Computed values

rVV10 predicts that a neutral Pt interstitial in HfPt4Se10 (P-3m1) (45-atom cell) has a density of states within about 0.4 eV of the Fermi level of 0.248 states/eV per atom. r²SCAN gives Ag2 Au3 (#139) a density of states within about 0.4 eV of the Fermi level of 0.238 states/eV per atom.